First-principles data

When CoFeVO4 (Imma) is calculated with r2SCAN+U, the bipolar splitting is 0.00 eV.
We ran r2SCAN+U on Co(VO)2(PO4)2·4H2O (I4/m) and found that its bipolar splitting is 0.00 eV.